Computed values

PbCGe₂Si₆ in Cm
functional: DFT-PBEsol
enthalpy of mixing ΔH_mix from the Imm2 end members CGeSi₃ and PbGeSi₃: 62.71 meV atom⁻¹

antiperovskite Ca₃SnO, Bi(Sn) defect, sublattice concentration 1/8
functional: DFT (LDA)
remark: doubtful
total spin magnetic moment of the cell: 0.001 μB
maximum spin magnetic moment on a single atom: 0.000 μB

Ti₁₀Mn₈FeRu in I4/mmm
functional: BEEF-vdW
remark: doubtful: it includes the strain energy of another functional's geometry
enthalpy of mixing ΔH_mix from the P4/mmm end members Ti₅Mn₄Fe and Ti₅Mn₄Ru: 2.869 meV atom⁻¹

MnFe₂Al in I4/mmm, Ga(Al) defect, sublattice concentration 1/8
functional: PBEsol+DMFT
maximum long-time d-shell magnetic moment in the paramagnetic phase: 2.349 μB
max. instantaneous d moment: 2.804 μB

Ca₄Fe₄P₄CN₃ in I4mm
functional: DFT-r2SCAN
mass density: 4.312 g/cm3
average nearest-neighbour interatomic distance: 1.975 Å
lattice parameter a: 5.149 Å
lattice parameter c: 16.31 Å
average distance between each N atom and its closest neighbour: 1.641 Å
average distance between each C atom and its closest neighbour: 1.682 Å

Pt₃Au in Pm3̄m, Co(Au) defect, sublattice concentration 1/8
functional: MACE-MPA-0 (machine-learned potential)
substitution energy: -0.61 eV

Cs3CdCl5 in I4/mcm, neutral Cs interstitial, 36-atom cell
functional: DFT-r2SCAN
largest displacement magnitude among host-lattice atoms: 1.598 Å

Ga₂SeTe₂ in Cm
functional: DFT-r2SCAN
volume: 30.2 A^3/atom

SrPdSi3 in I4mm
functional: DFT-PBEsol
DOS near EF (about ±0.4 eV): 0.325 states/eV per atom

Ca2Ta2O7 in Fd-3m, Au substituting for Ca, 1 in 8
functional: DFT-r2SCAN
lattice parameter a: 10.46 Å
mean dopant-site bond length (CN = 2): 2.069 Å
volumetric strain based on volume per atom: 0.063 %

strontium metavanadate(010) surface in C2/m, 7.3 Å thick
functional: DFT-HSE06
computed Eg (direct): 4.132 eV

K3NaP2O6F2 in P-3m1, neutral K vacancy (6-fold site), 28-atom cell, from the pure elements
functional: vdW-DF-cx
remark: doubtful: it includes the strain energy of another functional's geometry
formation energy: 5.73 eV